First-principles data

formula & space group & case & theory & remark & net spin within the atom's Voronoi cell [electrons] \\
\hline
monoclinic HfO2 & P21/c & F on O's site next to S on O's site, charge 0, spin 1/2, on the O site with 3 Hf at a mean 2.08 Å and the O site with 3 Hf at a mean 2.08 Å, about C1 symmetry, nucleus: Hf with 6 O at 2.03 to 2.32 Å and 1 S at 2.40 Å, 4.45 Å from the atom with the most spin & PBEsol on HSE06 geometries & this charge is never the stable one & 0.006 \\
4H-silicon carbide & - & Cl-Si pair (Cl$_{C}$–Si$_{C}$), 4H polytype, charge +2, spin 1/2, on the hexagonal site of C and the quasi-cubic site of C, about Cs symmetry, nucleus: Si with 4 C at 1.88 to 1.89 Å and 1 Si at 2.64 Å, 2.64 Å from the atom with the most spin, mean of 2 alike & PBEsol on HSE06 geometries & - & 0.039 \\